Computed values

PET-OMat-S (machine-learned potential) run on MgMnNi4Au2N2 in I4/mmm (remark: not the ground state) finished: frequency of the lowest Γ-point optical mode (negative values denote imaginary frequencies) = 56.12 cm-1
DFT (PBEsol) run on Ta₂WTi₂C₅ in No. 156 finished: E_form = -0.24 eV/atom
DFT (PBEsol) run on Si₃Al₅ in No. 65 (remark: without LO-TO splitting) finished: ω_max(Γ) = 336 cm-1
MS0 run on GaAlSb₂ in No. 160, +2.4% biaxial strain in (0001), no Poisson relaxation finished: E(ε) − E(0) = 13.77 meV per atom, ⟨σ_∥⟩ (tension positive) = 2.884 GPa